DFT results

## monoclinic VCoS₃ [P2₁/m, no. 11], neutral vanadium antisite on the Co site, 30-atom cell, μi = μi(pure element)
DFT-LDA results
remark: doubtful: it includes the strain energy of another functional's geometry
ΔEf: -0.7 eV

## orthorhombic ordered BaSe₀.₂₅Te₀.₇₅ [Cmmm, no. 65], Vac_{Ba}⁰ (next to 2 Se and 4 Te), 32-atom cell, μi = μi(pure element)
HSE06 hybrid DFT results
remark: doubtful: it includes the strain energy of another functional's geometry
ΔEf: 7.0 eV

## tetragonal SnNiZr₄ [P4/mcc, no. 124], Vac_{Sn}⁰, 24-atom cell, μi = μi(pure element)
DFT (PBEsol) results
ΔEf: 2.2 eV

## trigonal Al₆NiRh₃ [P3m1, no. 156], Ni_{Rh}⁰ (site 2 of 3), 30-atom cell, μi = μi(pure element)
AM05 results
remark: doubtful: it includes the strain energy of another functional's geometry
ΔEf: 0.5 eV

## monoclinic Al₅GaAs₃Sb₃ [Pm, no. 6], As_{Al}⁰ (site 3 of 5), 48-atom cell, μi = μi(pure element)
PET-OMat-S (machine-learned potential) results
ΔEf: 1.7 eV

## monoclinic LaCaN₄ [C2, no. 5], La_{Ca}⁰, 24-atom cell, μi = μi(pure element)
DFT (PBEsol) results
ΔEf: -1.2 eV

## tetragonal Pt₃Y₂MgGe₄ [P4̄m2, no. 115], Vac_{Y}⁰, 30-atom cell, μi = μi(pure element)
MS-B86bl results
remark: doubtful: it includes the strain energy of another functional's geometry
ΔEf: 4.5 eV

## monoclinic Pt₄SSe₆Te [Cm, no. 8], Vac_{Pt}⁰ (site 3 of 4), 24-atom cell, μi = μi(pure element)
r2SCAN meta-GGA results
remark: doubtful: it includes the strain energy of another functional's geometry
ΔEf: 3.3 eV